Computed values

HSE06-D3(BJ)//r2SCAN+rVV10 gives thiophene adsorbed on methyl-terminated amorphous SiO2 with residual OH (2.8 Si-CH3 and 1.4 OH per nm²), a model of SiOCH (1.45 nm² cell) (remark: not checked against measurements; one patch of a glass that a learned potential made; the slab may have a lower form) a molecular E_ads, negative for exothermic adsorption of -0.68 eV.

r2SCAN+rVV10 with HSE06 band edges predicts that F on Sb's site in AlSb (F-43m) has a zero-phonon line for hole capture in charge state -2 of 1.06 eV, a structural relaxation energy after a defect of charge -2 captures a hole of 0.23 eV, an avg. phonon energy (h⁺ capture at q = -2) of 17 meV, a Huang–Rhys factor (lower bound) for hole capture in the -2 charge state of 13.7, a crossing-point barrier for nonradiative multiphonon hole capture by the center in charge state -2 of 0.76 eV and a full width at half maximum of the emission band at 300 K for hole capture at charge -2 of 0.26 eV.

RPBE//rev-vdW-DF2 gives Al(CH2CHCH2)(C2H5)2* dissociation into Al(C2H5)2* and CH2CHCH2* on the Al/Ni-terminated NiAl(110) surface (remark: the reactant is unbound in this method, so this means little) a forward activation barrier from the adsorbed reactant of 0.00 eV.

r²SCAN predicts that Pca2₁ Hf0.75Zr0.25O2 with an uncompensated oxygen-vacancy concentration of 1.56% of the O sublattice (stress-free, one quasi-random Hf24Zr8O63 cell, uniform polarization reversal with the polar and spacer layers swapping roles) (remark: the same calculation in r2SCAN+rVV10 missed its lab check; another path to the same state is lower; real films switch at far lower fields) has a forward intrinsic coercive field (maximum-slope estimate from the switching path) of 14.2 MV/cm and an intrinsic Ec from the steepest slope of the path (backward) of 13.8 MV/cm.

detailed balance with unit sticking on r2SCAN+rVV10//rev-vdW-DF2 gives Si2Cl6 adsorbed on the Si-terminated Mo3Si(110) surface (remark: the same calculation in rev-vdW-DF2 missed its lab check on binding energies) a common logarithm of the desorption rate coefficient k_des in s⁻¹ at 200 °C of 10.4, a common logarithm of the desorption rate coefficient k_des in s⁻¹ at 300 °C of 11.5 and a common logarithm of the desorption rate coefficient k_des in s⁻¹ at 400 °C of 12.3.

ωB97X-D3(BJ) gives gaseous GeOBr⁻ (singlet, anion of: bromooxogermanium) a R_Ge–O of 1.656 Å, a R_Ge–Br of 2.610 Å and a θ_Br-Ge-O of 107 °.

HSE06 ΔSCF on r2SCAN+rVV10 geometries gives a surface Si atom (bonded to 3 Si, and to Hf of the adsorbate; 0.3 Å below the adsorbate-free surface's top heavy atom) beside the adsorbed product of the step Hf(NEtMe)4 → Hf(NEtMe)3* + NEtMe* on adsorbate-free Si(100) with buckled Si-Si dimers in a p(2×2) arrangement (coverage 0.85 per nm²) (remark: its lab check passed, but had no case like this; the product may have lower forms) a Si 2p3/2 core-electron binding energy (CEBE) from the adsorbate-free substrate's vacuum level on a scale anchored to one measured line of 104.10 eV and a binding energy offset of the silicon 2p3/2 photoemission peak from the substrate's own peak of -0.19 eV.

scalar-relativistic r2SCAN predicts that the isolated neutral Cd–Sb diatomic system (lowest electronic state found) has an energy of the second-lowest electron configuration found relative to the lowest at r = 0.8 Å of 0.17 eV, an energy of the second-lowest electron configuration found relative to the lowest at r = 0.9 Å of 0.95 eV, an energy of the second-lowest electron configuration found relative to the lowest at r = 1.2 Å of 0.32 eV, an energy of the second-lowest electron configuration found relative to the lowest at r = 1.3 Å of 0.39 eV, an energy of the second-lowest electron configuration found relative to the lowest at r = 1.4 Å of 0.88 eV and an energy of the second-lowest electron configuration found relative to the lowest at r = 2 Å of 0.87 eV.

r²SCAN gives a Ga atom (bonded to 4 O; 3.82 Å from the defect) at an O vacancy (charge 0; the missing O was bonded to 3 Ga; nearest metals Ga at 1.4 Å, Ga at 1.6 Å, Ga at 2.3 Å, Zn at 3.2 Å and Ga at 3.3 Å) in amorphous GaZnO_x (Ga/Zn = 2/1) (remark: not checked against measurements; a learned potential made the glass; with the core hole its sign may differ) a Ga 1s XPS binding energy shift (initial-state approximation) referenced to the mean of all Ga sites in the defect-free film of 0.04 eV and a ΔEB(Ga 1s, initial state) with respect to the same site in the defect-free cell of -0.04 eV.

r2SCAN on r2SCAN+rVV10 geometries gives one He atom in amorphous SiBCN containing 8 atomic percent hydrogen (modeled as Si28B24N54C8H10) (at one cell's lowest site, centred 3.03 Å from the nearest atom of the undisturbed glass, closest contact He to H 3.03 Å) (remark: not checked against measurements; the glass is a bond-switching model) an energy of solution from the gas phase (negative if energetically favourable) of 0.00 eV.

rev-vdW-DF2 predicts that As incorporated at one Si lattice site in the surface plane of NiSi(010) with mixed Ni–Si termination (axes b < a < c) has a signed vertical distance of As above the clean slab's top atoms of 0.30 Å, a shift of As from its lattice site of 0.31 Å, a shortest d(As–Ni) of 2.35 Å, a shortest d(As–Si) of 2.79 Å, an AIM atomic charge q_As of -0.10 e and a maximum displacement of the host atoms of 0.05 Å.

r2SCAN-D4/SMD//B3LYP-D4 gives HF-induced splitting of Ge(SiH3)3-SiH3 (SiGe model cluster) at its Ge–Si bond under aqueous conditions (3 further explicit waters, etchant at 1 mol/L, direct path with no adduct) (remark: this method missed its lab check) a free energy of the pre-reaction complex with respect to the isolated reactants at 25 °C of 32.1 kJ/mol, a Gibbs free energy of the transition state (Ge–F formation, Ge–Si cleavage, 4 H transfers) relative to the separated reactants at 25 °C of 198.5 kJ/mol and a ΔG of the product complex vs. separated reactants (25 °C) of 52.2 kJ/mol.

PBEsol on rescaled r2SCAN geometries gives C trapped at a vacancy of Si in IrSi (Pnma, orthorhombic) (remark: not checked against measurements) a log10 of the vacancy-to-host-atom ratio at which half of the carbon is trapped at 100 °C of -28.5, a log10 of the vacancy-to-host-atom ratio at which half of the carbon is trapped at 400 °C of -16.1 and a log10 of the vacancy-to-host-atom ratio at which half of the carbon is trapped at 800 °C of -10.4.

PBEsol gives a 2-atom W cluster on bare cubic TaN(100), distorted (lowest flat-lying form) (remark: a soft, vacancy-free slab, unlike the real crystal) a shortest W-W distance in the cluster of 2.38 Å, a shortest adsorbate–N(surface) distance of 1.95 Å, a Bader charge transfer from the cluster to the support (positive when the cluster loses electrons) of 0.08 e, a Hirshfeld net spin population N↑ − N↓ of the cluster of 0.0 μ_B and a cluster–support adhesion energy, E_adh (gas-phase cluster fixed in the adsorbed geometry as reference, positive for binding) of 7.96 eV.

PBE0-D3(BJ) gives the gas-phase reaction Rh(EtCp)(cod) + H2 → RhH(cod) + EtCpH (cod: 1,5-cyclooctadiene) (remark: not checked against measurements; the saddle lies below the separated products; oxidative addition wasn't searched) a Δ‡H (one step, 298 K, from separated reactants) of 144.4 kJ/mol and an activation entropy at 298 K and 1 bar for a single step, relative to separated reactants of -110 J/(mol K).

RPBE on r2SCAN geometries gives an extra Ir atom in amorphous TaN (relaxed from the largest voids, mean over sites) (remark: not checked against measurements; a learned potential made the glass; the glass settled further at some sites) an incorporation energy with respect to bulk Ir of 0.77 eV.

HSE06 predicts that W replacing Ga, plus added H, near the interface of an amorphous HfO2 layer on amorphous InGa3Zn2O8 (1.5 Å into the amorphous InGa3Zn2O8 from interface 1) (remark: one site in one model; includes a wider rearrangement of the stack; not checked against measurements) has a H binding energy at fixed charge state q = +3 (free-atom reference, positive = bound) of 3.23 eV, a H binding energy at fixed charge state q = +2 (free-atom reference, positive = bound) of 2.46 eV, a H binding energy at fixed charge state q = +1 (free-atom reference, positive = bound) of 3.27 eV, a H binding energy at fixed charge state q = 0 (free-atom reference, positive = bound) of 2.80 eV, a detachment energy of hydrogen as a free atom when the Fermi level lies at the valence band edge of amorphous InGa3Zn2O8 of 6.56 eV and an E_bind of H (isolated-atom reference, positive = stable against loss of the atom), EF at mid-gap of amorphous InGa3Zn2O8 of 5.13 eV.

RPBE-D3//r2SCAN+rVV10 gives NH3 adsorbed on hydroxylated monoclinic HfO2(001), with 7.6 bridging OH per nm² (coverage 0.95 per nm², intact) (remark: not checked against measurements) a binding energy to the surface (negative if bound) of -0.98 eV.

LDA predicts that anatase TiO2 with 1 Ti replaced by Si in a supercell of 8 formula units (stress-free, space group P-42m, the ideal anatase cell's axes a ≤ b, single domain at 0 K and fixed strain) (remark: the same calculation in r2SCAN+rVV10 missed its lab check) has an avg. static dielectric constant κ of 34.2, a static εr (E ∥ a) of 39.4, a b-axis static dielectric constant of 39.4 and a static permittivity εc of 23.8.

r2SCAN+rVV10//rev-vdW-DF2 gives CH3CH2CH2C* -> CH3CH2CHC* + H* on γ-TiAl(110) with Al termination (remark: the same calculation in rev-vdW-DF2 missed its lab check; the slab's lower magnetic state isn't used) a forward activation barrier from the adsorbed reactant of 0.93 eV.

harmonic transition-state theory on RPBE//rev-vdW-DF2 gives Ir(CH2CHCH2)(CH2CCH2)* → Ir(CH2CHCH2)* + CH2CCH2* on Ir(111) a log10 k_fwd (s⁻¹) at 200 °C of 11.3, a log10 k_fwd (s⁻¹) at 300 °C of 11.7, a log10 k_fwd (s⁻¹) at 400 °C of 12.0 and a common logarithm of the rate constant of the back reaction in s⁻¹ per site, at 300 °C and unit coverages of 9.2.

r2SCAN with half a core hole gives an O atom (neighbours Zn at 1.95 Å (which has 5 O), In at 2.14 Å (5 O), In at 2.26 Å (5 O), In at 2.28 Å (5 O)) in a-InGaZnO (In:Ga:Zn = 4:2:3) (defect-free, quenched sample 3, 1 eV broadening, energy scale calibrated to ZnO's measured peak) (remark: such values missed their lab check; a learned potential made the glass) an O K-edge absorption onset at a cross section of 0.25 Mb of 531.56 eV, an E_centroid (O K-edge XAS, 528–548 eV) of 538.46 eV, an O K-edge XAS peak position (1st of 4 peaks) of 534.6 eV, an absorption peak position E_peak at the O K edge (peak 2 of 4) of 536.9 eV, an O K-edge absorption peak energy (3rd of 4 peaks) of 541.3 eV and a X-ray absorption peak energy Ep (O K edge, 4th of 4 peaks) of 545.7 eV.

r2SCAN with a full core hole predicts that an O atom (neighbours Ga at 1.92 Å (which has 4 O), Ga at 2.09 Å (5 O), In at 2.25 Å (6 O), In at 2.28 Å (6 O)) in amorphous InGaO_x (In/Ga = 1/1) (defect-free, quenched sample 1, 1 eV broadening, energy scale calibrated to ZnO's measured peak) (remark: not checked against measurements; a learned potential made the glass) has an O K-edge σ_abs at peak 1 of 3 of 1.27 Mb, an O K-edge XAS peak cross-section (peak 2 of 3) of 0.97 Mb and an O K-edge absorption cross section at the 3rd of 3 peaks of 0.99 Mb.

harmonic transition-state theory on rev-vdW-DF2 predicts that the *SiHN(C(CH3)(NCH(CH3)2))(CH(CH3)2) → *iPr-amd + *SiH step on cobalt (0001) (iPr-amd: N,N'-diisopropylacetamidinate) (remark: this method missed its lab check on barriers) has a log10 k_fwd (s⁻¹) at 200 °C of 9.2, a log10 k_fwd (s⁻¹) at 300 °C of 9.7, a log10 k_fwd (s⁻¹) at 400 °C of 10.1 and a common logarithm of the rate constant of the back reaction in s⁻¹ per site, at 300 °C and unit coverages of 8.5.